- MnI2 [P-3m1], sheet, 1 layer: rev-vdW-DF2 (remark: not the ground state) average nearest-neighbour interatomic distance 2.890 angstrom, thickness d from the bottommost to the topmost atom 3.320 angstrom, lattice constant a 4.098 angstrom